gas-phase reaction Bi(NEtMe)3 → Bi(NHMe)(NEtMe)2 + C2H4; transition-state theory on ωB97M(2)//PBE0-D3(BJ) (remark: not checked against measurements); log10(k∞/s⁻¹) at 200 °C: -15.4; log10(k∞/s⁻¹) at 300 °C: -10.4; log10(k∞/s⁻¹) at 400 °C: -6.9
the gas-phase reaction Nb(NtBu)(OiPr)3 → Nb(NtBu)H(OiPr)2 + Me2CO; transition-state theory on PBE0-D3(BJ) (remark: not checked against measurements; the saddle lies below the separated products); log10(k∞/s⁻¹) at 200 °C: -7.1; log10(k∞/s⁻¹) at 300 °C: -3.4; log10(k∞/s⁻¹) at 400 °C: -0.8
the gas-phase reaction SnMe3(NEt2) → SnMe3(NHEt) + C2H4; transition-state theory on r2SCAN-D4//PBE0-D3(BJ) (remark: not checked against measurements); log10(k∞/s⁻¹) at 200 °C: -13.3; log10(k∞/s⁻¹) at 300 °C: -8.6; log10(k∞/s⁻¹) at 400 °C: -5.4
gas-phase reaction InH2(iBu) → InH3 + Me2C=CH2; transition-state theory on ωB97M-V//PBE0-D3(BJ) (remark: not checked against measurements); log10(k∞/s⁻¹) at 200 °C: -1.6; log10(k∞/s⁻¹) at 300 °C: 1.0; log10(k∞/s⁻¹) at 400 °C: 2.8